Calculated properties

Task: estimate the PET-MAD-S 1.6 (machine-learned potential) result for a (001) slab of Ta3Au2 (space group I4/mmm, tetragonal) (film thickness 22.8 Å).
Answer: surface energy σ 1.5 J/m^2

Q: What does MACE-MPA-0 (machine-learned potential) give for the (001) surface of VPd2NiGe2 (space group P-4m2) (19.9 Å film)?
A: The surface energy σ is 0.9 J/m^2.

Q: What does DFT (r2SCAN) give for a (001) slab of rock-salt neptunium antimonide (film thickness 9.2 Å)?
A: The surface energy σ is 0.4 J/m^2.

Q: What does hybrid DFT (HSE06) give for the (110) surface of TiTa2NbC4 (space group P4/mmm) (8.8 Å film) (remark: doubtful: it includes the strain energy of another functional's geometry)?
A: The surface energy σ is 1.6 J/m^2.

Q: What does HSE12 give for a (100) slab of LaNiAs2 (space group P4/nmm, tetragonal) (film thickness 5.9 Å) (remark: doubtful: it includes the strain energy of another functional's geometry)?
A: The surface energy σ is 1.0 J/m^2.

Task: estimate the HSEsol result for a (010) slab of Cu2HgSiSeTe3 (space group Cm, monoclinic) (film thickness 12.8 Å) (remark: doubtful: it includes the strain energy of another functional's geometry).
Answer: surface energy σ 0.5 J/m^2

Task: estimate the PET-OMAD-S (machine-learned potential) result for a (11-20) slab of BaAu3Si (space group R3m, rhombohedral) (film thickness 6.8 Å) (remark: doubtful: the cells may differ in a second way, such as a distortion that only some of them made, so their differences needn't come from the stated change).
Answer: surface energy σ 0.8 J/m^2

Q: What does DFT (PBEsol) give for a (101) slab of Hf5SnSb2 (space group I4/mcm, tetragonal) (film thickness 10.0 Å)?
A: The surface energy σ is 1.4 J/m^2.

Task: estimate the hybrid DFT (HSE06) result for a (100) slab of Mg3Ag2Ga9 (space group C2/m, monoclinic) (film thickness 12.0 Å) (remark: doubtful: it includes the strain energy of another functional's geometry).
Answer: surface energy σ 0.7 J/m^2

Task: estimate the DFT (PBEsol) result for a (100) slab of Ti4FeNi (space group Cmmm, orthorhombic) (film thickness 8.4 Å).
Answer: surface energy σ 2.1 J/m^2

Task: estimate the hybrid DFT (HSE06) result for a (010) slab of SrAgZn2In (space group Imm2, orthorhombic) (film thickness 8.7 Å) (remark: doubtful: it includes the strain energy of another functional's geometry).
Answer: surface energy σ 0.7 J/m^2

Task: estimate the DFT (r2SCAN) result for a (110) slab of Pt2Ni3 (space group I4/mmm, tetragonal) (film thickness 3.8 Å).
Answer: surface energy σ 2.2 J/m^2

Q: What does MACE-MPA-0 (machine-learned potential) give for a (100) slab of BaSrMg2Bi4 (space group I4mm, tetragonal) (film thickness 6.9 Å)?
A: The surface energy σ is 0.5 J/m^2.

Task: estimate the MACE-MPA-0 (machine-learned potential) result for a (110) slab of Zr6C3O2 (space group C2/m, monoclinic) (film thickness 14.1 Å).
Answer: surface energy σ 2.1 J/m^2

Task: estimate the DFT (PBEsol) result for a (110) slab of Nb5S2 (space group I4/mmm, tetragonal) (film thickness 9.5 Å).
Answer: surface energy σ 1.7 J/m^2

Q: What does DFT (r2SCAN) give for a (100) slab of Ca2MgNi2 (space group Immm, orthorhombic) (film thickness 6.2 Å)?
A: The surface energy σ is 1.0 J/m^2.